Formula & Symmetry & Case & Functional & Remark & Result \\
\hline
LaCoPoO6 & P312 & (11-20) surface, 5.2 Å film & HSE06 & - & theoretical band gap 1.75 eV \\
monoclinic WMoZrO8 & Cm, monoclinic & - & PET-OMat-S (machine-learned potential) & - & volume 17.8 Å³ per atom \\
monoclinic Ni5Pt2Fe3 & P2/m, monoclinic & - & EAM (force field) & - & shear modulus (Hill average) 42.23 GPa; Young's modulus (Hill average) 116.6 GPa; Poisson's ratio (Hill average) 0.381; longitudinal speed of sound in a polycrystal 4.226 km/s; transverse speed of sound in a polycrystal 1.853 km/s; elastic Debye temperature 276.0 K \\
YBr3 & - & neutral vacant Br site (Va_Br) in a sheet, 32 atoms per supercell & r2SCAN & doubtful: the cell's symmetry or starting geometry may have kept it from a lower structure & height between the outermost atoms 3.551 Å; mean outward shift of the defect site's first shell of neighbours 0.483 Å; largest shift of a host atom 0.504 Å \\